Computed values

DFT-r2SCAN predicts that the point defect Ag_Y in Al5O12Y3 garnet has a Bader charge of the Ag atom (defect charge +2) of 1.26 e, a Bader charge of the Ag atom (defect charge -1) of 0.99 e and a Bader charge of the Ag atom (defect charge -2) of 0.63 e.